formula	symmetry	system	theory	remark	isotropic ²⁹Si hyperfine coupling a [MHz]	axial ²⁹Si hyperfine coupling b (A∥ = a + 2b) [MHz]
3C-CSi	-	Ag_Si, 3C polytype, charge -1, spin 1, about C3v symmetry, nucleus: Si with 4 C at 1.84 to 1.90 Å, 1.84 Å from the atom with the most spin, mean of 6 alike	hybrid DFT (HSE06)	the isotropic part lacks core polarization	8.04	-0.30
HfSiO4	I41/amd	Al on Si's site next to Ti on Hf's site, charge +1, spin 1, about C1 symmetry, nucleus: Si with 4 O at 1.60 to 1.65 Å, 3.47 Å from the atom with the most spin	r2SCAN on HSE06 geometries	the isotropic part lacks core polarization	8.34	0.25
diamond cubic Si	-	Zn_Si–Li_i complex, charge 0, spin 1/2, about C1 symmetry, nucleus: Si with 4 Si at 2.36 to 2.37 Å, 3.82 Å from the atom with the most spin	PBEsol on HSE06 geometries	probably depends on the cell's size; the isotropic part lacks core polarization	-7.71	-3.57
zinc-blende Si0.5Ge0.5	F-43m	Ag_Si, an ordered alloy, charge 0, spin 1/2, about Cs symmetry, nucleus: Si with 4 Ge at 2.36 to 2.40 Å, 4.78 Å from the atom with the most spin	PBEsol on HSE06 geometries	not the lowest state that a search found; not HSE06's ground state; may be spin-contaminated; sensitive to the k-mesh; rough, as it's sensitive to the k-mesh; the isotropic part lacks core polarization	5.35	1.32
β-Si3N4	P63/m	interstitial Ir, charge +1, spin 1, about S6 symmetry, nucleus: Si with 4 N at 1.71 to 1.76 Å, 2.81 Å from the atom with the most spin, mean of 6 alike	DD-PBE0 on HSE06 geometries	the isotropic part lacks core polarization	0.64	-0.51
sinoite (N2OSi2)	-	Cr_Si, charge 0, spin 1, about C1 symmetry, nucleus: Si with 1 O at 1.62 Å and 3 N at 1.71 to 1.73 Å, 3.14 Å from the atom with the most spin	hybrid DFT (HSE06)	the isotropic part lacks core polarization	-8.51	-0.92
α-quartz O2Si	-	Ge_Si–Na_i complex, charge 0, spin 1/2, about C1 symmetry, nucleus: Si with 4 O at 1.60 to 1.63 Å, 3.06 Å from the atom with the most spin	PBEsol on HSE06 geometries	this charge is never the stable one; the isotropic part lacks core polarization	4.87	-0.78